Simulation summary

the reaction HCOO* → CO2* + H* on Rh(111) precovered with 11.9 F per nm², 1.01 nm² cell
functional: harmonic transition-state theory on RPBE//rev-vdW-DF2
remark: the barrier may be too high, as the path starts above the reactants' lowest state; the saddle is mainly another motion than the bond's breaking
log10 of the forward rate constant in s⁻¹ at 200 °C: 5.8
log10 of the forward rate constant in s⁻¹ at 300 °C: 7.2
log10 of the forward rate constant in s⁻¹ at 400 °C: 8.1
log10 of the backward rate constant in site⁻¹ s⁻¹ at 300 °C and unit coverages: -3.1

Ta(CH3OH)(CH3O)2(NH)* decomposition to Ta(CH3O)2(NH)* and CH3OH* over the N-terminated (10-11) facet of epsilon-TaN
functional: harmonic transition-state theory on rev-vdW-DF2
remark: this method missed its lab check on barriers
log10 of the forward rate constant in s⁻¹ at 200 °C: 9.3
log10 of the forward rate constant in s⁻¹ at 300 °C: 10.1
log10 of the forward rate constant in s⁻¹ at 400 °C: 10.8
log10 of the backward rate constant in site⁻¹ s⁻¹ at 300 °C and unit coverages: 3.1